Calculated properties

- NbTaNa2O6 (space group P4/mmm, No. 123), +3.6% axial strain in the [110] direction: LDA mean transverse strain -1.077 %
- AlIn2Sb3 (space group P3m1, No. 156): PBE lattice constant a 4.578 Å, lattice constant c 11.23 Å, density 5.067 g/cm³, mean distance to the nearest neighbour 2.772 Å
- TiWAl10 (space group P312): PBEsol magnetic moment 0.00 μB per atom
- MoW3GeSi7 (space group Imm2, No. 44): PBE+rVV10L (remark: doubtful: it includes the strain energy of another functional's geometry) formation energy -0.35 eV per atom
- In3SbTe6 (space group R3m), on the lattice of Bi3SbTe6: r²SCAN+D3(BJ) density of states within about 0.2 eV of the Fermi level 0.226 states/eV per atom
- brookite titanium(IV) oxide (space group Pbca, No. 61): LDA calculated band gap 2.26 eV; vs measured: band gap = 3.0 eV (brookite)
- B2 AuMg (space group Pm-3m, No. 221): MS2 density of states within about 0.4 eV of the Fermi level 0.273 states/eV per atom
- InAu3 (space group P-3m1, No. 164): rVV10 (remark: doubtful) density of states within about 0.2 eV of the Fermi level 0.303 states/eV per atom
- zinc-blende ZnS (space group F-43m, No. 216), biaxially strained by +0.8% in the (001) plane: GLLB-SC hole mass (harmonic mean over directions) 0.409 m_e; vs measured: unstrained ZnS (zincblende, F-43m): hole mass = 0.59 m_e (300 K)
- Mn2InRbF10 (space group Pmma, No. 51): PBE+U largest spin moment on one atom 3.960 μB
- Mo3Ta3N4 (space group P4mm, No. 99): PBEsol density of states within about 0.2 eV of the Fermi level 0.335 states/eV per atom
- matlockite (PbFCl) (space group P4/nmm, No. 129), external pressure of 4 GPa: PBEsol electron effective mass 0.39 electron masses
- MoTiN2 (space group P-6m2, No. 187), biaxially strained by -1% in the (10-10) plane: PBEsol volume 9.5 Å³ per atom
- V2Rb2OF10 (space group P2/c, No. 13): PBE+U lattice constant a 6.703 Å, lattice constant b 5.726 Å, lattice constant c 14.88 Å, β of the conventional cell 104.3 °
- MgZn3Fe8O16 (space group P-4m2): r2SCAN largest spin moment on one atom 4.120 μB
- CdCaSSe (space group Pmm2, No. 25): PBE calculated band gap 1.70 eV
- Sn2Cu3Au3 (space group P-6m2, No. 187), +2% biaxial (0001) strain at constant perpendicular cell length: revPBE+SOC density of states within about 0.2 eV of the Fermi level 0.288 states/eV per atom
- EuB6 (europium hexaboride) (space group Pm-3m, No. 221): revPBE+U largest spin moment on one atom 6.696 μB
- Al4PAs2Sb (space group Amm2, No. 38): vdW-DF2 electron effective mass 0.11 electron masses
- PbCuZr (space group P63/mmc, No. 194), biaxially strained by -1.2% in the (0001) plane: PBE density of states within about 0.2 eV of the Fermi level 0.377 states/eV per atom, energy relative to the unstrained cell 3.406 meV/atom, mean in-plane stress, positive in tension -2.382 GPa
- Al2GaSb3 (space group Imm2, No. 44), -2% axial strain in the [010] direction: AM05 (remark: doubtful) electron effective mass 0.15 electron masses
- NbTaLi2O6 (space group C2, No. 5): SevenNet-l3i5 (machine-learned potential) lowest optical phonon at the zone centre (negative if imaginary) 60.81 cm⁻¹
- ordered Ge0.5Si0.5O2 (space group Cmmm, No. 65), biaxially strained by -1.5% in the (001) plane: PBE energy relative to the unstrained cell 5.020 meV/atom, mean in-plane stress, positive in tension -6.225 GPa
- PdCo6 (space group C2/m, No. 12), biaxially strained by -1.2% in the (001) plane: PBEsol volume 10.9 Å³ per atom
- Al8MoTi3 (space group Amm2, No. 38), -1.5% axial strain in the [100] direction: r2SCAN volume 15.4 Å³ per atom
- Zr3SiO8 (space group C2/m, No. 12): HSE06@PBE calculated smallest direct gap 4.403 eV
- SiGe5N8 (space group Pm), +0.75% biaxial strain in the (001) plane: PBEsol volume 12.1 Å³ per atom
- SiC (carborundum) (space group Pmm2, No. 25), biaxially strained by -1.2% in the (010) plane: r2SCAN (remark: doubtful) energy relative to the unstrained cell 3.967 meV/atom
- Ni5PdFeMn (space group P4/mmm, No. 123): LDA (remark: doubtful) density of states within about 0.2 eV of the Fermi level 0.781 states/eV per atom, spin polarisation near the Fermi level -29.79 %
- Fe2AsBr (space group P-6m2, No. 187), external pressure of 5 GPa: rev-vdW-DF2 density of states within about 0.2 eV of the Fermi level 0.897 states/eV per atom, mean Fermi velocity 1.862 10⁵ m/s, spin polarisation near the Fermi level -58.72 %, largest spin moment on one atom 1.742 μB
- CrTiNb2N4 (space group P2/m, No. 10), cell parameters taken from Hf2TiCrN4: PBE density of states within about 0.4 eV of the Fermi level 0.573 states/eV per atom, largest spin moment on one atom 2.084 μB
- PbSrAsI (space group Pmm2, No. 25): PBEsol volume 44.7 Å³ per atom